{"formula": "Sc2AlGaO6", "sg": "R3", "xc": "HSEsol", "remark": "doubtful: it includes the strain energy of another functional's geometry", "mixing energy relative to ScAlO3 and ScGaO3 in the R32 structure [meV per atom]": -2.169}